First-principles data

1. YCuSe2 in P2/m, monoclinic: DFT-r2SCAN nearest-neighbour Cu–Se distance 2.45 Å, nearest-neighbour Y–Se distance 2.86 Å
2. NiTiTe2 in Cmce: r2SCAN+rVV10 ρλ along the worst axis 170 ×10⁻¹⁶ Ω m²
3. LaHfNi2Si2 in P-3m1, trigonal: DFT-r2SCAN R at λ = 450 nm 44 %, R at λ = 550 nm 42 %, R at λ = 633 nm 45 %, R at λ = 650 nm 45 %
4. Gd2AlGe2 in C2/c, monoclinic: DFT-r2SCAN μ0M 1.60 T, spin polarization at the Fermi level -15 %